RhO(cod) adsorbed on Rh(100), cod: 1,5-cyclooctadiene by rev-vdW-DF2 => shortest Rh_ads–Rh_surf distance 2.63 Å, d(O_ads–Rh_surf), shortest 1.99 Å, length of the longest Rh-C bond within the adsorbed species 2.21 Å, longest C–C bond in the adsorbed species 1.54 Å, intramolecular Rh–O bond length of the adsorbed species 2.08 Å
reactant complex of the gas-phase ligand exchange Ru(CH3)Cp(CO)2 + AlCl3 → Ru(CH3)Cl(CO)2 + AlCpCl2, multiplicity: singlet by PW6B95-D3(BJ)//ωB97X-D3(BJ) (remark: not checked against measurements) => ΔH_298 with respect to the isolated reactants -67.5 kJ/mol
one Cl atom on free-standing graphene with a divacancy whose 4 rim atoms are replaced by O, permeation TS by r2SCAN+rVV10 (remark: bonds of the sheet break open) => ω_max of the guest (harmonic, fixed sheet) 419 cm-1, harmonic vib. freq. of the guest (2nd highest, frozen host) 211 cm-1, 3rd highest guest harmonic frequency in the rigid-membrane approximation 122 cm-1
amorphous In-Ga oxide (In:Ga = 3:1), O atom (bonded to 3 In at 2.10 to 2.17 Å), defect-free, quenched sample 7 by HSE06 on r2SCAN geometries (remark: such values missed their lab check; a learned potential made the glass) => oxygen-17 quadrupolar coupling C_Q 5.18 MHz